## Sn₆S₅Se (space group P3̄m1)
hybrid DFT (HSE06) results
lowest Γ-point phonon frequency excluding acoustic modes (imaginary reported as negative): -71.39 cm-1

## Na₂HgSiS₃Se (space group Cm)
DFT (r2SCAN) results
lowest Γ-point phonon frequency excluding acoustic modes (imaginary reported as negative): 48.04 cm-1
⟨ε∞⟩: 5.179
polarization-averaged long-wavelength refractive index: 2.276

## GeSiC2 (space group P-6m2), +1% uniaxial strain along [11-20], other dimensions held
r2SCAN+D3(BJ) results
lowest Γ-point phonon frequency excluding acoustic modes (imaginary reported as negative): 40.95 cm-1

## HgZn₄S₂Se₃ (space group R3m)
DFT (r2SCAN) results
lowest Γ-point phonon frequency excluding acoustic modes (imaginary reported as negative): 25.07 cm-1